Simulation summary

tetragonal K₄OBr₂ (I4/mmm), neutral O monovacancy, supercell of 35 atoms by r2SCAN → average outward displacement of the defect's nearest neighbors 0.197 Å, maximum atomic displacement in the host lattice 0.379 Å
monoclinic YScTa₂Ir₄Sb₃P (Pm) by PET-OMAD-S (machine-learned potential) → V/N 20.0 Å^3/atom
(001) orthorhombic Pd₄Au surface (Immm), 20.8 Å slab by SevenNet-0 (machine-learned potential) → surface energy γ 1.54 J/m²
(010) double perovskite La₂ZnRhO₆ surface, 8.5 Å slab by HSE06 → net magnetization 0.10 μB per atom
(100) tetragonal BaAgSF surface (P4/nmm), 8.4 Å slab by HISS → calculated lowest direct band-gap energy E_dir 2.764 eV
Zr2Si (I4/mmm) by PBEsol → DOS within ~0.2 eV of E_F 0.553 states/eV per atom
trigonal Mg₃RhCu₂ (P3̄m1) by r2SCAN → unit-cell parameter a 4.387 Å, c 5.396 Å, mass density 5.593 g/cm^3, mean nearest-neighbor separation 2.659 Å, minimum interatomic distance 2.641 Å
PbGe4O9 (P-6c2) by BEEF-vdW (remark: doubtful: it includes the strain energy of another functional's geometry) → formation energy from the elements -1.58 eV atom⁻¹
La₂PtPd, slab model of the (112̄0) surface, ~8 Å thick ({110} of the parent cubic lattice) by rev-vdW-DF2 → DOS within ~0.2 eV of E_F 0.669 states/eV per atom
orthorhombic Mn₅B₂Ge (Fmmm) by PBEsol → DOS within ~0.4 eV of E_F 0.862 states/eV per atom, spin polarisation of the electronic states near the Fermi level 17.70 %, largest single-site spin moment (m_max) 1.591 μB
monoclinic In₂Ga₂STe₅ (Cm), neutral Te monovacancy (next to 2 In), supercell of 30 atoms by HISS (remark: doubtful) → calculated widest band gap in the vicinity of the Fermi level 0.873 eV, calculated ε(lowest unoccupied) − ε(highest occupied) 0.873 eV
trigonal Y₃CoAl₃Sn₂ (P31m), neutral Co antisite on the Y site, 27-atom cell, chemical potentials of the pure elements by PET-OMat-S (machine-learned potential) → ΔE_f 3.27 eV
(100) tetragonal NbAsO₅ surface (P4/n), 6.6 Å slab by MS0 → valence band maximum below the vacuum level 8.35 eV
V10Co (C2/m) by SevenNet-l3i5 (machine-learned potential) → formation energy from the elements -0.05 eV atom⁻¹
monoclinic AgNCO (P2₁/m), Mg atom occupying an Ag lattice site, site fraction 1/8 by r²SCAN+D3(BJ) → calculated widest band gap in the vicinity of the Fermi level 2.057 eV, calculated ε(lowest unoccupied) − ε(highest occupied) 0.000 eV
tetragonal CaRu₂C₂ (I4/mmm), neutral Ca monovacancy, supercell of 25 atoms by r2SCAN → average outward displacement of the defect's nearest neighbors 0.025 Å, maximum atomic displacement in the host lattice 0.288 Å